Calculated properties

When Ti5NiBSi2 [Amm2] is calculated with DFT (LDA), the density of electronic states g(E) within roughly 0.2 eV on either side of the Fermi level is 0.952 states/eV per atom.
We ran PET-OMAD-S (machine-learned potential) on HfNbN2 [P-6m2] and found that its wavenumber of the lowest-lying optical phonon at the Brillouin zone centre (negative if imaginary) is 137.2 1/cm.
We ran PET-OMAD-S (machine-learned potential) on δ-tungsten mononitride and found that its wavenumber of the lowest-lying optical phonon at the Brillouin zone centre (negative if imaginary) is 464.8 1/cm.
We ran PET-MAD-S 1.6 (machine-learned potential) on NaInCl4 (sodium tetrachloroindate) [R-3m] and found that its average volume per atom is 24.0 Å3/atom.